Computed values

1. Ru(CH3)(a) → Ru(CH2)(a) + H(a) on the Ru(0001) facet: harmonic transition-state theory on RPBE//rev-vdW-DF2 log10 k_fwd (s⁻¹) at 200 °C 4.2, log10 k_fwd (s⁻¹) at 300 °C 5.5, log10 k_fwd (s⁻¹) at 400 °C 6.4, log₁₀(k_−1/s⁻¹), reverse step, per site with θ = 1 for each reacting adsorbate, T = 300 °C 8.0
2. alpha-Al2O3 in R-3c, bromine atom occupying an oxygen lattice site, defects of charge +1, no scattering by free electrons or holes, mean over crystal directions: r2SCAN + T-matrix and Boltzmann transport (remark: this method missed its lab check on dopants that give free carriers; the defect's scattering is probably a little low) κ_lat(300 K) at a defect concentration of 1×10¹⁷ cm⁻³ 39.5 W m⁻¹ K⁻¹, k_L (300 K, defect conc. 1e18 cm⁻³) 39.3 W m⁻¹ K⁻¹, lattice heat conductivity for 1 × 10¹⁹ defects per cubic centimeter at 300 K 37.7 W m⁻¹ K⁻¹, κ_latt(300 K) at a defect concentration of 1×10²⁰ cm⁻³ 28.7 W m⁻¹ K⁻¹, phonon heat conductivity for 1 × 10²¹ defects per cubic centimeter at 300 K 14.3 W m⁻¹ K⁻¹
3. reduced-density amorphous InGaZnO4 (ρ = 5.53 g cm⁻³), Zn atom (neighbours O at 1.91, 1.92, 1.96 and 1.97 Å; nearest metal Ga at 2.83 Å), quenched structure 1, no defects: r2SCAN ΔSCF (remark: not checked against measurements; a learned potential made the glass) core-electron binding energy shift ΔCEBE of Zn 2p from the Zn mean in the defect-free film -0.28 eV
4. clean C54-TiSi2(001), F atom (bonded to Si; one of 2 alike) of intact adsorbed SiF4, at a coverage of 0.64/nm²: r2SCAN on r2SCAN+rVV10 geometries (remark: the thin slab distorts; the surface is metastable, as it has a lower form; a bond of the surface opens) ground-state q_Bader(F) -0.83 e, F Bader charge (core-hole state, incl. hole charge) -0.04 e, number of electrons gained by the adsorbate on core-hole formation from Bader analysis, which overestimates the charge transfer 0.65
5. GaN (wurtzite), B content 8.33% of cation sites, (0001) film, ε_xx = ε_yy = +2%, single SQS cell (Ga44B4N48), single ferroelectric domain: r2SCAN (remark: the same calculation in r2SCAN+rVV10 missed its lab check) d33,f along the film normal 2.28 pm/V
6. the gas-phase ion-pair formation e⁻ + TiFCl3 → TiCl3⁺ + F⁻ + e⁻: ωB97M-V//ωB97X-D3(BJ) (remark: not checked against measurements) 0 K thermochemical threshold energy 11.10 eV
7. binding of neutral C6H6O2 to [Hf(OH)4(H2O)2] in water yielding [Hf(C6H4O2)(OH)2(H2O)2] and 2 H2O, ligand, in any protonation state: catecholate: r2SCAN-D4/SMD//B3LYP-D4 with no outer waters (remark: not checked against measurements, and ωB97M-V/SMD's mean absolute error on binding constants is 8.1 log units) log K value for the reaction at 25 °C 5.8
8. added oxygen atom in amorphous Ta36Si14N50, average over simulation cells, zero-point energy not included: RPBE on rescaled r2SCAN geometries (remark: not checked against measurements; one hop may have a higher saddle; the chain of hops may not join up in DFT; a cell of the glass isn't fully settled; leaves out a cell with no converged saddle; for H in metallic glasses such barriers are mostly above the measured ones; a learned potential made the glass) E_a per atom for permeation from triplet O2(g) -1.08 eV